DFT results

With r2SCAN+rVV10, we obtain for KAsS2 in Cc, #9 a D_calc of 2.64 g cm⁻³, a formation energy with respect to competing phases of 27 meV per atom and an E_coh per atom of 3.29 eV per atom.